Calculated properties

Calculations on AgHg2GaTe4 [I-42m] (-2.25% biaxial strain in the (001) plane) with HSE06 hybrid DFT yield an atomic volume of 32.5 Å3/atom. With SevenNet-l3i5+D3(BJ) (machine-learned potential), we obtain for triclinic Sc2Si4O11 [P-1] (under uniaxial strain of +1.6% in the [100] direction) an atomic volume of 14.7 Å3/atom.